Computed values

| formula | symmetry | functional | remark | result |
|---|---|---|---|---|
| ZrTi$_{2}$Ga$_{4}$(101) surface | No. 139 | the study of adsorption in HSE06 (starting from r2SCAN's structures) | - | HSE06 ΔE$_{ads}$(H) -0.56 eV; HSE06 ΔE$_{ads}$(N) -1.15 eV; hydrogen adsorption energy minus nitrogen adsorption energy with the HSE06 hybrid functional 0.59 eV |
| beta-molybdenum monoboride(111) surface | No. 63 | the study of adsorption in HSE06 (starting from r2SCAN's structures) | - | HSE06 ΔE$_{ads}$(H) -0.35 eV |
| Hf$_{3}$Ti$_{2}$Al$_{3}$(10-10) surface | No. 193 | the study of adsorption in HSE06 (starting from r2SCAN's structures) | on one of two sides that nearly tie | HSE06 ΔE$_{ads}$(H) -1.28 eV; hydrogen adsorption energy minus nitrogen adsorption energy with the HSE06 hybrid functional 2.04 eV |
| Rh$_{2}$AlGe$_{2}$(0001) surface | No. 164 | the study of adsorption in HSE06 (starting from r2SCAN's structures) | - | HSE06 ΔE$_{ads}$(H) 0.151 eV; HSE06 adsorption energy of CO -0.81 eV; difference in adsorption energy (H minus CO) at the HSE06 level 0.96 eV |